Calculated properties

Within r²SCAN, ThRh2B2C (I4/mmm) is found to have a SC transition temperature (mu star = 0.10) of 0.00 K and a SC transition temperature (mu star = 0.16) of 0.00 K.
AgAlTeS (Cc) was studied in r²SCAN+rVV10 (remark: without LO-TO splitting), where its ω_max(Γ) equals 429 cm⁻¹.
Within r²SCAN + SOC, free holes in KCu2NbS4 (Ama2) is found to have a maximum power factor divided by relaxation time at 300 K of 14 ×10¹⁰ W/(m K² s), a maximum power factor divided by relaxation time at 600 K of 26 ×10¹⁰ W/(m K² s) and a maximum power factor divided by relaxation time at 900 K of 31 ×10¹⁰ W/(m K² s).
NaSrFeF6 (P212121) was studied in r²SCAN+U, where its Na rms displacement from equilibrium along a, ⟨u_a²⟩^(1/2), at 298 K equals 0.120 Å, its root mean square displacement (RMSD) of Na along the crystallographic b axis at 298 K equals 0.127 Å, its rms displacement of Na along c at 298 K equals 0.121 Å, its Sr rms displacement from equilibrium along a, ⟨u_a²⟩^(1/2), at 298 K equals 0.097 Å, its root mean square displacement (RMSD) of Sr along the crystallographic b axis at 298 K equals 0.123 Å and its rms displacement of Sr along c at 298 K equals 0.105 Å.